Ni6SiTe2 in I4mm, no. 107
functional: r²SCAN+rVV10
volumetric mass density: 8.43 g/cc
decomposition energy (negative if stable): 44 meV per atom
atomization energy per atom: 4.63 eV per atom
DOS at the Fermi level: 0.52 per eV per atom

Ag5Hf2F13 in C2/m
functional: r²SCAN+rVV10
volumetric mass density: 6.68 g/cc
decomposition energy (negative if stable): 25 meV per atom
atomization energy per atom: 4.69 eV per atom

Pt3Co2Ge3 in Pbam, no. 55
functional: r2SCAN
volumetric mass density: 12.82 g/cc
decomposition energy (negative if stable): 173 meV per atom
atomization energy per atom: 4.95 eV per atom
DOS at the Fermi level: 0.34 per eV per atom

Ta4Hf2C5 in C2/m, no. 12
functional: r2SCAN
volumetric mass density: 13.82 g/cc
decomposition energy (negative if stable): -3 meV per atom
atomization energy per atom: 8.38 eV per atom
DOS at the Fermi level: 0.19 per eV per atom

Ti2Al2S7 in P-3m1, no. 164
functional: vdW-DF3-opt2
volumetric mass density: 2.95 g/cc
decomposition energy (negative if stable): 34 meV per atom
DOS at the Fermi level: 0.12 per eV per atom

Mn5Si in C2/m
functional: r2SCAN
volumetric mass density: 6.69 g/cc
decomposition energy (negative if stable): 59 meV per atom
atomization energy per atom: 3.60 eV per atom
DOS at the Fermi level: 0.53 per eV per atom

Al5Ga2Pd6 in R-3m, no. 166
functional: r2SCAN
volumetric mass density: 7.82 g/cc
atomization energy per atom: 4.49 eV per atom
DOS at the Fermi level: 0.238 per eV per atom

silicon oxide phosphate (Si5O(PO4)6) in R-3, no. 148
functional: r²SCAN+rVV10
volumetric mass density: 2.82 g/cc
decomposition energy (negative if stable): -4 meV per atom
atomization energy per atom: 5.88 eV per atom

Cs2NaScH6 in Fm-3m
functional: r²SCAN+rVV10
volumetric mass density: 3.17 g/cc
atomization energy per atom: 2.50 eV per atom

Co2W5Sc4Li2Na in P4/mmm, no. 123
functional: r2SCAN
volumetric mass density: 7.85 g/cc
decomposition energy (negative if stable): 77 meV per atom
atomization energy per atom: 4.98 eV per atom
DOS at the Fermi level: 0.49 per eV per atom

Tm3DyO6 in Ia-3, no. 206
functional: r2SCAN
volumetric mass density: 8.94 g/cc
decomposition energy (negative if stable): 4 meV per atom

Al8V7O27BF in P1, no. 1
functional: HSE06
volumetric mass density: 3.45 g/cc
decomposition energy (negative if stable): 85 meV per atom

ilmenite-type magnesium metastannate in R-3, no. 148
functional: r2SCAN
volumetric mass density: 5.62 g/cc
decomposition energy (negative if stable): 9 meV per atom
atomization energy per atom: 5.01 eV per atom

GaMgCuSrSe4 in I-4, no. 82
functional: r2SCAN
volumetric mass density: 4.80 g/cc
decomposition energy (negative if stable): 89 meV per atom
atomization energy per atom: 3.70 eV per atom

ScRu2Si2 in I4/mmm
functional: r2SCAN
volumetric mass density: 6.43 g/cc
decomposition energy (negative if stable): 26 meV per atom
atomization energy per atom: 6.04 eV per atom
DOS at the Fermi level: 0.48 per eV per atom

Zr3BiCa23RbO32 in Amm2, no. 38
functional: r²SCAN0
volumetric mass density: 3.78 g/cc
decomposition energy (negative if stable): 33 meV per atom